Simulation summary

* α-cristobalite SiO₂(101) with single silanols (one OH per surface Si) at 4.9 per nm², reaction O-WCl3(OH)* + H2O → O-WCl2(OH)2* + HCl (co-reactant's ligand exchange; following O-H* + WCl5 → O-WCl4* + HCl and then O-WCl4* + H2O → O-WCl3(OH)* + HCl; the grafted W is bonded to one O and one OH of the surface), 1.63 nm² cell: r2SCAN+rVV10 net Bader charge of the reacting W atom at the saddle point 2.62 e, net Bader charge of the reacting Cl atom at the saddle point -0.45 e
* monoclinic HfO2 in P21/c, C on O's site next to La on Hf's site, on the O site with 3 Hf neighbours at a mean 2.08 Å, net spin 2 μB at charge +1 and 1 μB at charge 0, in a metastable form at charge 0: r2SCAN meta-GGA (remark: it has rearranged away from the named sites; one charge is never the lowest (negative U); the host also self-traps holes; such energies were too low in their lab check) Eem for hole capture at q = 0 (vertical, if radiative) 1.15 eV, E_opt (vertical), hole photoionization to the valence band from charge +1 3.32 eV
* SnSSe/ZrS₂ heterobilayer (top/bottom) in AbC/AcB stacking, upper layer S-Sn-Se bottom to top, sites lettered from the bottom, anions in capitals, strained to a common lattice: r2SCAN+rVV10 (remark: not checked against measurements) vacuum-aligned VBM at Γ (upper-side vacuum) -6.274 eV, VBM weight on layer 1 from the bottom 0.00 %, VBM weight on layer 2 from the bottom 100 %, CBM energy at the M point referenced to the top-surface vacuum level -5.043 eV, proportion of the conduction-band-edge state localised in layer 1 from the bottom 3 %, proportion of the conduction-band-edge state localised in layer 2 from the bottom 97 %
* rock salt ZnO with Na on 8.33% of the cation sites and Ga on 8.33% of the cation sites, stress-free, one quasi-random Zn40Na4Ga4O48 cell: r2SCAN meta-GGA (remark: not checked against measurements) unit-cell parameter a 4.278 Å
* cubic rocksalt (B1) GaN with zinc and tin substituting 25% and 25% of the cations, respectively, stress-free, one quasi-random Ga24Zn12Sn12N48 cell: r2SCAN+rVV10 volume per cation site 20.67 Å3
* molybdenum in Im3̄m, unsupported (110) film with a thickness of 2.9 nm, made, 13 atomic layers, with 7.1 F atoms/nm² adsorbed in an ordered layer on the top face, 300 K, current along [1-1-1]: PBEsol on rescaled r2SCAN geometries (remark: not checked against measurements) ballistic conductance per unit width at E − EF = -0.2 eV 40.1 G₀/nm, ballistic conductance per unit width at E − EF = -0.1 eV 40.5 G₀/nm, ballistic conductance per unit width at E − EF = +0.1 eV 42.2 G₀/nm, ballistic conductance per unit width at E − EF = +0.2 eV 45.3 G₀/nm
* ZnO (P63mc) with As on 6.25% of the Zn sites (2.6×10²¹ cm⁻³), periodic array of neutral dopants, at the undoped r2SCAN lattice, site symmetry m, no spin-orbit coupling: r2SCAN meta-GGA (remark: not checked against measurements; the mass is rough, as the band is strongly mixed) Fermi velocity relative to that of the undoped band, corrected for supercell zone folding 0.85
* bare cobalt (0001) substrate, band of the Hf-Cl stretch of Cl bonded to Co and Hf (one mode per cell) at the reacting site after the step HfCl4 → HfCl3* + Cl*, 0.8 nm² cell: r2SCAN+rVV10 (remark: the product may have lower forms) mean length of the bonds involved in the stretch 2.376 Å, longitudinal interatomic force constant (Cartesian IFC) of the bond 10.7 eV/Å²